Calculated properties

- Li$_{2}$Ni$_{2}$CS [P4mm]: MACE-MPA-0 (machine-learned potential) (remark: without LO-TO splitting) top optical phonon 551 cm-1
- Zr$_{2}$SnGeO$_{8}$ [I$\bar{4}$2m]: PBE elastic constant C33 262.8 GPa, elastic constant C44 33.18 GPa
- NaPSeTe [P3m1], at 1.5 GPa: rSCAN volume 30 Å³/atom
- K$_{4}$Cl$_{3}$Br [R$\bar{3}$m], +3% (0001) biaxial strain: RPBE+D3 hole mass (harmonic mean over directions) 2.622 m_e
- Ge$_{2}$HfTiO$_{6}$ [I4mm]: MACE-MPA-0 (machine-learned potential) lowest optical phonon at the zone centre (negative if imaginary) -155.0 cm⁻¹
- SiC7 [P-43m]: PBEsol volume 7 Å³/atom
- MoWO$_{6}$ [P4mm], -3.6% [110] uniaxial strain: HSE06@PBE (remark: doubtful: the cells may differ in a second way, such as a distortion that only some of them made, so their differences needn't come from the stated change) computed band gap 1.2 eV
- Nb$_{2}$Mo$_{2}$CO$_{3}$ [P3m1], using the Nb$_{2}$Mo$_{2}$CN$_{3}$ cell parameters: PBEsol density of states within about 0.2 eV of the Fermi level 0.658 states/eV per atom
- WMoS$_{4}$, ultrathin sheet: r2SCAN ionization energy 5.9 eV
- WTiMo2Se8 [Pm]: rev-vdW-DF2 energy of formation -0.6 eV/atom
- Ta$_{5}$NbN$_{3}$ [Cm]: r2SCAN lattice constant a 5.290 Å, lattice constant b 9.191 Å, lattice constant c 4.944 Å, density 14.36 g/cm³, mean distance to the nearest neighbour 2.149 Å, β of the conventional cell 90.01 °
- B2 ScAg [Pm-3m]: PW91 (remark: without LO-TO splitting) top optical phonon 166 cm-1